DFT results

RPBE predicts that Mg diffusion along the coincidence interface of Rh(111) with N-terminated TiN(111) (matched at 16:13 surface cells, rotated by 13.9°, TiN strained by -0.4% and -0.4%) (remark: the same calculation in r2SCAN missed its lab check; an idealized interface) has a migration barrier of the Mg_Rh–V_Rh complex in the [1̄01] direction of 1.73 eV and a migration barrier of the Mg_Rh–V_Rh complex in the [12̄1] direction of 1.73 eV.